First-principles data

In experiments on Co (Fm-3m), the Debye temperature is 410 K (cubic). With DFT (PBEsol), we obtain for Co (cobalt) (Fm$\bar{3}$m) a Debye temperature from elastic constants of 526.2 K.